DFT results

ZrSeS/PtS2 bilayer by r2SCAN+rVV10 → areal binding energy 14.2 meV/Å², interlayer spacing 3.31 angstrom, interface dipole energy 0.0141 eV
cubic SrO(100)/tetragonal CuGaS2(110) interface by r2SCAN+rVV10 with HSE06 band edges → VBO (SrO relative to CuGaS2) -1.88 eV, CBO (SrO relative to CuGaS2) 0.714 eV
film of α-GaF3(10-14) on rhombohedral AlF3(10-14), coincidence cell 2 by r2SCAN+rVV10 → interface separation energy 2.45 J/m^2, shortest distance across the interface 1.81 angstrom, interface dipole potential -0.759 eV
film of cubic Ge(110) on ferroelectric orthorhombic HfO2(110) by r2SCAN+rVV10 → interface separation energy 1.15 J/m^2, shortest distance across the interface 1.84 angstrom, interface dipole potential 1.79 eV
F-43m GaAs(110) on F-43m CdTe(110) by r2SCAN+rVV10 with HSE06 band edges → VBO (GaAs relative to CdTe) 0.450 eV, CBO (GaAs relative to CdTe) 0.464 eV [expt.: the interface of GaAs with CdTe: valence band offset = 0.08 eV (in size, (001) face, average, CdTe(001) on GaAs(001), photoemission), conduction band offset = 0.25 eV (in size, average, CdTe(111) on GaAs(001), photoemission)]
film of tetragonal Ba2Nb5O9(001) on B3 BeTe(100), coincidence cell 2 by r2SCAN+rVV10 (remark: this method failed a lab check: work of separation) → interface separation energy 1.52 J/m^2
Ni3ZnAl6 [P-3m1] by GGA-PBEsol → E_form -0.45 eV/atom
Ti2ReCo [Fm-3m] by r²SCAN → density ρ 10.03 g/cm3, ΔE vs. competing phases 0 meV per atom, cohesive energy 5.85 eV/atom, N(EF) 0.29 per eV per atom
film of B3 BeTe(110) on hexagonal CdS(11-20) by r2SCAN+rVV10 → interface separation energy 0.541 J/m^2, shortest distance across the interface 2.02 angstrom, interface dipole potential 0.0464 eV
cubic SrF2(110)/cubic CdTe(110) interface by r2SCAN+rVV10 with HSE06 band edges → VBO (SrF2 relative to CdTe) -4.03 eV, CBO (SrF2 relative to CdTe) 3.75 eV
Ti on InAs(110) by r²SCAN → interfacial energy -1.23 J/m^2
I41/a BaWO4(101) on P63/m Si3N4(11-20) by r2SCAN+rVV10 with HSE06 band edges → VBO (BaWO4 relative to Si3N4) -2.90 eV, CBO (BaWO4 relative to Si3N4) -2.48 eV
film of trigonal MgBr2(0001) on tetragonal Ga2Te5(100) by r2SCAN+rVV10 → interface separation energy 0.142 J/m^2, shortest distance across the interface 3.83 angstrom, interface dipole potential -0.0711 eV
interface of InAs0.875Sb0.125 with AlSb, pseudomorphic on InAs0.875Sb0.125(001) by HSE06 + SOC → CBO (AlSb relative to InAs0.875Sb0.125) 1.42 eV, VBO (InAs0.875Sb0.125 relative to AlSb) -0.0481 eV, calculated Eg(InAs0.875Sb0.125) 0.130 eV, calculated Eg(AlSb) 1.51 eV
cubic TaN(100)/hexagonal GaN(10-10) by r2SCAN+rVV10 with HSE06 band edges (remark: this method failed a lab check: a barrier's change between two metals on one substrate) → Schottky barrier height for electrons 0.884 eV, Schottky barrier height for holes 2.32 eV [expt.: TaN on GaN: Schottky barrier for electrons = 0.68 eV]
interface of Al0.1875Ga0.8125N with In0.125Al0.8125Ga0.0625N, pseudomorphic on Al0.1875Ga0.8125N(0001) by HSE06 + SOC → CBO (In0.125Al0.8125Ga0.0625N relative to Al0.1875Ga0.8125N) 0.345 eV, calculated Eg(Al0.1875Ga0.8125N) 3.60 eV, calculated Eg(In0.125Al0.8125Ga0.0625N) 4.26 eV